- amorphous Si3N4 with surface densities of 4.3 NH2 and 4.3 NH per nm², tetrakis(dimethylamido)hafnium adsorbed on a full inhibitor layer of 1,2-ethanedithiol (bound by ethanedithiol + NH2* → C2H5S2* + NH3; 3.4 per nm²), 1.16 nm² cell: r2SCAN+rVV10 (remark: one patch of a glass that a learned potential made; the reference layer relaxed to a lower form; the slab has a lower form) d(Hf_mol···S_inh), shortest 3.00 Å, vertical distance of the precursor's Hf above the undisturbed layer's highest heavy atom 2.6 Å, Q_Bader(adsorbate) -0.03 e